According to DFT (r2SCAN), a neutral O vacancy defect in tetragonal LiTi2O4 [I41/amd] (cell size N_atoms = 28) has an average outward displacement of the defect's nearest neighbors of 0.048 Å and a max. displacement of host atoms of 0.161 Å.
At the DFT (PBE) level, a neutral Se vacancy defect (site 4 of 5) in monoclinic Cd5ZnSSe5 [Pm] (cell size N_atoms = 24) shows an average outward displacement of the defect's nearest neighbors of -0.140 Å and a max. displacement of host atoms of 0.718 Å.
At the DFT (PBE) level, a neutral O vacancy defect (site 4 of 4) in hexagonal Li2Co3NbO8 [P63mc] (cell size N_atoms = 28) shows an average outward displacement of the defect's nearest neighbors of 0.071 Å and a max. displacement of host atoms of 0.320 Å.
At the DFT (PBEsol) level, neutral Fe on the Co site in full-Heusler Co2FeSi (cell size N_atoms = 32) shows an average outward displacement of the defect's nearest neighbors of -0.011 Å and a max. displacement of host atoms of 0.016 Å.
At the DFT (PBE) level, a neutral Sb-on-Ta antisite in TaNb3Sb4 [Pmm2] (32-atom cell) shows an average outward displacement of the defect's nearest neighbors of 0.104 Å and a max. displacement of host atoms of 0.194 Å.
According to DFT (PBEsol), neutral Zr on the Ba site in tetragonal Ba2ZrHfO6 [P4/mmm] (cell size N_atoms = 30) has an average outward displacement of the defect's nearest neighbors of -0.029 Å and a max. displacement of host atoms of 0.439 Å.
At the DFT (PBE) level, a neutral O vacancy (next to 2 Ga and 1 Ge) in alpha-Ga4GeO8 [C2/m] (26-atom cell) shows an average outward displacement of the defect's nearest neighbors of -0.019 Å and a max. displacement of host atoms of 0.196 Å.
According to DFT (PBEsol), a neutral monovacancy in Ge (cell size N_atoms = 32) has an average outward displacement of the defect's nearest neighbors of -0.400 Å and a max. displacement of host atoms of 0.400 Å.